First-principles data

crystal  space group  theory  spectral reflectance R(λ) at 450 nm [%]  spectral reflectance R(λ) at 550 nm [%]  spectral reflectance R(λ) at 633 nm [%]  spectral reflectance R(λ) at 650 nm [%]
Ga-Al compound Ga8Al  No. 139  r²SCAN  93  92  90  90
In-Ga compound In3Ga4  No. 139  r²SCAN  92  92  92  92
lanthanum rhodium phosphide LaRhP2  No. 166  r²SCAN  46  47  49  50
Ba3PdIn3Sn2  P-62m  r²SCAN  50  49  54  56
Ag-Au-Zn compound AgAu5Zn3  No. 193  r²SCAN  60  75  83  84
copper palladium selenide CuPdSe4  No. 13  r²SCAN  49  47  48  48
V5B2As  I4/mcm  r²SCAN  51  52  56  56
AsLaNZn  No. 160  r²SCAN  14  26  44  46
Ni6AlGe  P4/mmm  r²SCAN  54  61  64  65
Mg-Ag compound Mg5Ag  No. 8  r²SCAN  89  88  87  87
Ag-Zn-In compound AgZnIn4  No. 123  r²SCAN  82  85  86  86
AsPdSe  No. 198  r²SCAN  46  44  46  47